According to r²SCAN, a Ga atom (bonded to 5 O at 1.85 to 1.97 Å) in amorphous In-Ga-Zn-O (In:Ga:Zn = 2:1:1) (defect-free, quenched sample 1) (remark: such values missed their lab check; a learned potential made the glass) has a quadrupole coupling C_Q of ⁷¹Ga of 7.2 MHz and a field-gradient asymmetry η of 0.54.